Computed values

HSE06+D3(BJ) run on C16H24B2P2 [P-1] finished: theoretical lowest direct band-gap energy E_dir = 5.069 eV
evGW0@r2SCAN run on CSe2 [P42/mnm] finished: theoretical lowest direct band-gap energy E_dir = 4.627 eV